r2SCAN predicts that a neutral Sn-site vacancy (V_Sn) (site 1 of 4) in trigonal Si2 Sn1 (space group P3m1) (36-atom cell, Sn-rich) has a defect formation energy of 3.1 eV.
PBE gives a neutral P vacancy (site 6 of 10) in Ga10AlInP10As2 (space group P1) (24-atom cell, from the pure elements) (remark: doubtful: it includes the strain energy of another functional's geometry) a defect formation energy of 1.6 eV.
r2SCAN gives neutral Ta on the Hf site (Ta_Hf) (next to 4 Hf and 10 Si) in orthorhombic Hf3 Si8 Ta1 (space group C222) (24-atom cell, from the pure elements) a defect formation energy of 0.3 eV.
MACE-MPA-0 (machine-learned potential) predicts that a neutral C interstitial in rock-salt ScN (space group Fm-3m) (32-atom cell, Sc-rich) has a defect formation energy of 4.9 eV.
PBE+D3(BJ) predicts that a neutral O-site vacancy (V_O) (site 2 of 6) in monoclinic Ga1 In1 O3 (space group Cm) (30-atom cell, from the pure elements) (remark: doubtful: it includes the strain energy of another functional's geometry) has a defect formation energy of 2.2 eV.
optB88-vdW predicts that a neutral Au-site vacancy (V_Au) (next to 6 Ag and 6 Au) in tetragonal Ag3 Au5 (space group I4/mmm) (32-atom cell, Au-rich) (remark: doubtful: it includes the strain energy of another functional's geometry) has a defect formation energy of 0.8 eV.
PET-OMat-S+D3(BJ) (machine-learned potential) predicts that neutral Mg on the Zn site (Mg_Zn) in trigonal ordered Mg0.5Zn0.5O (space group P3m1) (36-atom cell, from the pure elements) has a defect formation energy of -2.5 eV.
PBEsol predicts that a neutral N vacancy in InBNSb (space group R3m) (28-atom cell, from the pure elements) has a defect formation energy of 1.3 eV.